DFT results

Crystal & Symmetry & Theory & Result & experimental value \\
\hline
TlCsBr4 & P212121, no. 19 & r2SCAN+rVV10 and r2SCAN & elastic stiffness C11 17.5 GPa; elastic stiffness C12 9.9 GPa; elastic stiffness C13 7.0 GPa; elastic stiffness C22 20.2 GPa; elastic stiffness C23 6.0 GPa; elastic stiffness C33 22.4 GPa & - \\
Zn2Ge2As3P & C2, no. 5 & r2SCAN & elastic stiffness C11 134 GPa; elastic stiffness C12 51.8 GPa; elastic stiffness C13 34.0 GPa; elastic stiffness C22 117 GPa; elastic stiffness C23 51.8 GPa; elastic stiffness C33 134 GPa & - \\
Al2SrO4 & P21, no. 4 & r2SCAN & elastic stiffness C11 168 GPa; elastic stiffness C12 73.3 GPa; elastic stiffness C13 56.5 GPa; elastic stiffness C22 146 GPa; elastic stiffness C23 41.5 GPa; elastic stiffness C33 135 GPa & - \\
Mg2CdZn2S5 & I-4m2 & r2SCAN & elastic stiffness C11 108 GPa; elastic stiffness C12 34.0 GPa; elastic stiffness C13 57.2 GPa; elastic stiffness C33 88.4 GPa; elastic stiffness C44 32.8 GPa; elastic stiffness C66 13.9 GPa & - \\
δ1-ZnLiPO4 & - & r2SCAN & elastic stiffness C44 38.3 GPa; elastic stiffness C55 38.4 GPa; elastic stiffness C66 23.8 GPa & - \\
NbLi7O6 & R3, no. 146 & r2SCAN & elastic stiffness C15 12.2 GPa & - \\
NiCuSbS3 & P212121, no. 19 & r2SCAN & elastic stiffness C44 20.7 GPa; elastic stiffness C55 33.3 GPa; elastic stiffness C66 33.4 GPa & - \\
ScCuAs2O7 & C2, no. 5 & r2SCAN & elastic stiffness C46 -1.7 GPa & - \\
SrGe3S4 & Pm & r2SCAN & elastic stiffness C44 32.2 GPa; elastic stiffness C55 20.7 GPa; elastic stiffness C66 41.3 GPa; elastic stiffness C15 6.4 GPa; elastic stiffness C25 -2.5 GPa; elastic stiffness C35 3.1 GPa & - \\
SnZrO4 & I-4m2, no. 119 & r2SCAN & elastic stiffness C11 321 GPa; elastic stiffness C12 98.6 GPa; elastic stiffness C13 137 GPa; elastic stiffness C33 230 GPa; elastic stiffness C44 25.9 GPa; elastic stiffness C66 37.2 GPa & - \\
HgAg4Ge2S7 & Cc, no. 9 & r2SCAN & elastic stiffness C46 0.3 GPa & - \\
Ga2Ag2Se3S & C2, no. 5 & r2SCAN & elastic stiffness C11 84.7 GPa; elastic stiffness C12 51.6 GPa; elastic stiffness C13 35.0 GPa; elastic stiffness C22 81.1 GPa; elastic stiffness C23 44.7 GPa; elastic stiffness C33 55.8 GPa & - \\
CdSb2 & Pna21, no. 33 & r2SCAN+rVV10 and r2SCAN & elastic stiffness C44 24.5 GPa; elastic stiffness C55 16.6 GPa; elastic stiffness C66 16.7 GPa & - \\
MgAg2SiS4 & I-42m, no. 121 & r2SCAN & elastic stiffness C11 80.2 GPa; elastic stiffness C12 57.1 GPa; elastic stiffness C13 55.0 GPa; elastic stiffness C33 83.1 GPa; elastic stiffness C44 21.4 GPa; elastic stiffness C66 24.9 GPa & - \\
VP2O7 & P21 & r2SCAN+U and HSE06 & elastic stiffness C46 -22.2 GPa & - \\
SnIn2NiO6 & R3, no. 146 & r2SCAN+U and HSE06 & elastic stiffness C15 -1.4 GPa & - \\
ZnH4C4O4 & C2 & r2SCAN & elastic stiffness C11 58.9 GPa; elastic stiffness C12 23.9 GPa; elastic stiffness C13 27.5 GPa; elastic stiffness C22 19.3 GPa; elastic stiffness C23 12.5 GPa; elastic stiffness C33 44.4 GPa & - \\
ZrSrGe2O7 & C2, no. 5 & r2SCAN & elastic stiffness C11 232 GPa; elastic stiffness C12 77.2 GPa; elastic stiffness C13 97.3 GPa; elastic stiffness C22 153 GPa; elastic stiffness C23 106 GPa; elastic stiffness C33 187 GPa & - \\
zinc-blende ZnSe & - & r2SCAN & elastic stiffness C11 90.2 GPa; elastic stiffness C12 53.0 GPa; elastic stiffness C44 41.4 GPa & C11 85.9 GPa (zinc blende), C12 48.8 GPa (cubic ZnS structure), C44 39.6 GPa (single crystal, 298 K) \\
chalcopyrite MgSiAs2 & - & r2SCAN & elastic stiffness C11 106 GPa; elastic stiffness C12 45.6 GPa; elastic stiffness C13 54.3 GPa; elastic stiffness C33 76.6 GPa; elastic stiffness C44 47.5 GPa; elastic stiffness C66 37.0 GPa & - \\
Al4SrS7 & Pmn21, no. 31 & r2SCAN & elastic stiffness C11 47.7 GPa; elastic stiffness C12 13.9 GPa; elastic stiffness C13 6.3 GPa; elastic stiffness C22 61.9 GPa; elastic stiffness C23 1.3 GPa; elastic stiffness C33 38.3 GPa & - \\
Mg2SrBa3Si4O14 & Cm, no. 8 & r2SCAN & elastic stiffness C11 164 GPa; elastic stiffness C12 56.6 GPa; elastic stiffness C13 61.9 GPa; elastic stiffness C22 162 GPa; elastic stiffness C23 61.8 GPa; elastic stiffness C33 137 GPa & - \\
ordered MgSe0.75S0.25 & Pmn21, no. 31 & r2SCAN+rVV10 and r2SCAN & elastic stiffness C11 78.9 GPa; elastic stiffness C12 44.9 GPa; elastic stiffness C13 38.2 GPa; elastic stiffness C22 78.7 GPa; elastic stiffness C23 38.2 GPa; elastic stiffness C33 79.5 GPa & - \\
Sr6AlMo3O14 & C2 & r2SCAN+U and HSE06 & elastic stiffness C11 240 GPa; elastic stiffness C12 104 GPa; elastic stiffness C13 89.0 GPa; elastic stiffness C22 255 GPa; elastic stiffness C23 102 GPa; elastic stiffness C33 242 GPa & - \\